Compound & Symmetry & System & Functional & Remark & Highest phonon wavenumber at q = 0 (without LO–TO splitting) [1/cm] \\
\hline
Cd2 Ni3 Si1 & R-3m & fixed Mg2Ni3Si cell & PBEsol & without LO-TO splitting & 427 \\